Calculated properties

CdMnTe2 in P3m1 by PBE (remark: not the ground state) => net magnetic moment 1.25 μB per atom
ordered MnSe₀.₅Te₀.₅ in No. 115 by PBE (remark: not the ground state) => net magnetic moment 2.49 μB per atom
antiperovskite InCo₃N, -1% strain applied along the [111] axis by PBE => net magnetic moment 0.57 μB per atom
γ-HMnO₂ in No. 14 by PBE => net magnetic moment 0.00 μB per atom